First-principles data

formula; symmetry; method; remark; mean electron mass [electron masses]
SrPbZrTiO6; Pm, no. 6; GGA-PBE; doubtful; 0.98
BiSeI; Pnma, no. 62; PBEsol+D3; -; 0.24